Computed values

| Crystal | Symmetry | Case | Method | λ_ep (r2SCAN, with any SOC correction) |
|---|---|---|---|---|
| ZrGe (zirconium monogermanide) | Cmcm | spin-orbit: if heavy | linear response in r2SCAN | 0.25 |
| Pd₅Sr | P6/mmm | - | linear response in r2SCAN | 0.37 |
| Ba₇Cu₅ | C2/m | - | linear response in r2SCAN | 0.51 |
| Pd₄S (tetrapalladium sulfide) | P4̄2₁c | - | linear response in r2SCAN | 0.36 |
| As₃Ge₃Ti₁₀ | P6̄2m | - | linear response in r2SCAN | 0.38 |
| CrB-type strontium monosilicide | Cmcm | - | linear response in r2SCAN | 0.18 |
| SrPdIn4 | Cmcm | - | linear response in r2SCAN | 0.43 |
| In₃Pd₂ | P3̄m1 | - | linear response in r2SCAN | 0.25 |
| AgLi₅ | C2/m | - | linear response in r2SCAN | 0.44 |
| GaZr | I4₁/amd | - | linear response in r2SCAN | 0.26 |
| Ag₂CaSi₂ | I4/mmm | - | linear response in r2SCAN | 0.25 |
| V3Mo2Ru | Cmmm | - | linear response in r2SCAN | 0.32 |
| Sr2Ni3 | Cmce | - | linear response in r2SCAN | 0.14 |
| BaNb₄O₆ | P4/mmm | - | linear response in r2SCAN | 0.26 |
| LaMg11Rh | C2/m | - | linear response in r2SCAN | 0.31 |
| RhSiZr | Pnma | spin-orbit: if heavy | linear response in r2SCAN | 0.58 |